DFT results

[PBEsol] BaMgBiF (space group P4/nmm), -1% biaxial strain in the (001) plane: volume = 25.9 Å³ per atom
[PET-MAD-S 1.6+D3(BJ) (machine-learned potential)] Po3TeSe8 (space group C2): formation energy = -0.02 eV per atom
[PBEsol] InAl4P4Sb (space group R3m): shear modulus (Hill average) = 38.11 GPa, Young's modulus (Hill average) = 97.48 GPa, elastic constant C11 = 131.2 GPa, elastic constant C12 = 47.37 GPa, elastic constant C13 = 40.26 GPa
[r²SCAN+SOC] FrK3I4 (space group Cmmm): electron effective mass = 0.34 electron masses
[MS2] ScCuNiSn (space group F-43m): formation energy = -0.50 eV per atom
[PBEsol] ThNBr (space group P4/nmm), -1% equibiaxial strain in (001) (remark: doubtful: it relaxed to a cell whose proportions differ from the given one's by over 8%): lowest optical phonon at the zone centre (negative if imaginary) = 79.87 cm⁻¹
[TM] ScZrTi2P2 (space group I4mm): density of states within about 0.2 eV of the Fermi level = 0.720 states/eV per atom
[r2SCAN] M'-YTaO4, -2% equibiaxial strain in (100) (remark: without LO-TO splitting): highest zone-center phonon = 821 cm⁻¹; vs experiment: unstrained YTaO4 (M' (modified monoclinic), P2/c): highest zone-centre phonon 818 cm⁻¹ (powder, Raman-active modes only, Raman spectroscopy)